Formula & Symmetry & Method & Result \\
\hline
NpPbCa$_2$O$_6$ & #146 & r2SCAN+U & principal EFG component V$_{zz}$ at the Pb site 9.43 ×10²¹ V/m²; electric field gradient asymmetry η at the lead nucleus 0.00 \\
La$_2$Rh$_4$Ge$_3$Bi & #115 & r²SCAN & principal EFG component V$_{zz}$ at the La site 6.55 ×10²¹ V/m²; electric field gradient asymmetry η at the lanthanum nucleus 0.24; modulus of the lanthanum nuclear quadrupole coupling e²Qq/h 32.6 MHz; highest-frequency La NQR line 6.95 MHz; principal EFG component V$_{zz}$ at the Bi site -44.2 ×10²¹ V/m²; electric field gradient asymmetry η at the bismuth nucleus 0.00 \\
CuRu$_2$Nb & #123 & r²SCAN & principal EFG component V$_{zz}$ at the Nb site -0.87 ×10²¹ V/m²; electric field gradient asymmetry η at the niobium nucleus 0.00; modulus of the niobium nuclear quadrupole coupling e²Qq/h 6.72 MHz; highest-frequency Nb NQR line 1.12 MHz; principal EFG component V$_{zz}$ at the Ru site -4.72 ×10²¹ V/m²; electric field gradient asymmetry η at the ruthenium nucleus 0.84 \\
Zn$_3$Y$_2$Ca$_2$ & #166 & r²SCAN & principal EFG component V$_{zz}$ at the Ca site -1.23 ×10²¹ V/m²; electric field gradient asymmetry η at the calcium nucleus 0.00; modulus of the calcium nuclear quadrupole coupling e²Qq/h 1.21 MHz; highest-frequency Ca NQR line 0.260 MHz; principal EFG component V$_{zz}$ at the Y site 3.44 ×10²¹ V/m²; electric field gradient asymmetry η at the yttrium nucleus 0.00 \\
LaIrGe2 & Cmcm & r²SCAN & principal EFG component V$_{zz}$ at the La site 4.11 ×10²¹ V/m²; electric field gradient asymmetry η at the lanthanum nucleus 0.26; modulus of the lanthanum nuclear quadrupole coupling e²Qq/h 20.5 MHz; highest-frequency La NQR line 4.35 MHz \\
C8H8Ag2N6O11Zn & P-1 & r2SCAN+rVV10 & principal EFG component V$_{zz}$ at the Zn site -2.44 ×10²¹ V/m²; electric field gradient asymmetry η at the zinc nucleus 0.37; modulus of the zinc nuclear quadrupole coupling e²Qq/h 7.20 MHz; highest-frequency Zn NQR line 2.11 MHz \\
In$_3$ZnMg$_4$Ba$_2$ & #115 & r²SCAN & principal EFG component V$_{zz}$ at the Ba site 3.20 ×10²¹ V/m²; electric field gradient asymmetry η at the barium nucleus 0.13; modulus of the barium nuclear quadrupole coupling e²Qq/h 18.3 MHz; highest-frequency Ba NQR line 9.16 MHz \\
Mg2ZnAl & Pmmm & r²SCAN & principal EFG component V$_{zz}$ at the Mg site -0.06 ×10²¹ V/m²; electric field gradient asymmetry η at the magnesium nucleus 0.38; modulus of the magnesium nuclear quadrupole coupling e²Qq/h 0.288 MHz; highest-frequency Mg NQR line 0.084 MHz; principal EFG component V$_{zz}$ at the Zn site 0.77 ×10²¹ V/m²; electric field gradient asymmetry η at the zinc nucleus 0.36 \\
ordered Li$_2$PtCd$_{0.5}$Zn$_{0.5}$ & #115 & r²SCAN & principal EFG component V$_{zz}$ at the Cd site -2.34 ×10²¹ V/m²; electric field gradient asymmetry η at the cadmium nucleus 0.00; principal EFG component V$_{zz}$ at the Zn site 0.35 ×10²¹ V/m²; electric field gradient asymmetry η at the zinc nucleus 0.00; modulus of the zinc nuclear quadrupole coupling e²Qq/h 1.02 MHz; highest-frequency Zn NQR line 0.306 MHz \\
In$_2$Cs$_2$Cl$_5$ & #74 & r2SCAN+rVV10 & principal EFG component V$_{zz}$ at the Cs site 2.92 ×10²¹ V/m²; electric field gradient asymmetry η at the cesium nucleus 0.67; modulus of the cesium nuclear quadrupole coupling e²Qq/h 0.242 MHz; highest-frequency Cs NQR line 0.049 MHz \\
V$_2$PbCl$_6$ & #162 & r2SCAN+U+rVV10 & principal EFG component V$_{zz}$ at the Pb site -4.36 ×10²¹ V/m²; electric field gradient asymmetry η at the lead nucleus 0.00; principal EFG component V$_{zz}$ at the V site 0.043 ×10²¹ V/m²; electric field gradient asymmetry η at the vanadium nucleus 0.00; modulus of the vanadium nuclear quadrupole coupling e²Qq/h 0.054 MHz; highest-frequency V NQR line 0.012 MHz \\
NbCu$_3$Se$_2$S$_2$ & #35 & r²SCAN & principal EFG component V$_{zz}$ at the Nb site 0.76 ×10²¹ V/m²; electric field gradient asymmetry η at the niobium nucleus 0.56; modulus of the niobium nuclear quadrupole coupling e²Qq/h 5.92 MHz; highest-frequency Nb NQR line 0.961 MHz; principal EFG component V$_{zz}$ at the Se site -7.17 ×10²¹ V/m²; electric field gradient asymmetry η at the selenium nucleus 0.12 \\
Au$_5$Pd$_6$Sc & #71 & r²SCAN & principal EFG component V$_{zz}$ at the Sc site 0.45 ×10²¹ V/m²; electric field gradient asymmetry η at the scandium nucleus 0.87; modulus of the scandium nuclear quadrupole coupling e²Qq/h 2.42 MHz; highest-frequency Sc NQR line 0.476 MHz \\
tetragonal Hf1 Mo1 O6 Sn1 & P4$_{2}$nm, no. 102 & r²SCAN & principal EFG component V$_{zz}$ at the Mo site -16.2 ×10²¹ V/m²; electric field gradient asymmetry η at the molybdenum nucleus 0.77; modulus of the molybdenum nuclear quadrupole coupling e²Qq/h 8.63 MHz; highest-frequency Mo NQR line 2.37 MHz \\
GaPtPdMn & #119 & r²SCAN & principal EFG component V$_{zz}$ at the Mn site 0.51 ×10²¹ V/m²; electric field gradient asymmetry η at the manganese nucleus 0.00; modulus of the manganese nuclear quadrupole coupling e²Qq/h 4.06 MHz; highest-frequency Mn NQR line 1.22 MHz; principal EFG component V$_{zz}$ at the Pd site -2.86 ×10²¹ V/m²; electric field gradient asymmetry η at the palladium nucleus 0.27 \\
MoBa$_3$O$_6$ & #12 & r²SCAN & principal EFG component V$_{zz}$ at the Mo site -1.09 ×10²¹ V/m²; electric field gradient asymmetry η at the molybdenum nucleus 0.82; modulus of the molybdenum nuclear quadrupole coupling e²Qq/h 0.577 MHz; highest-frequency Mo NQR line 0.157 MHz \\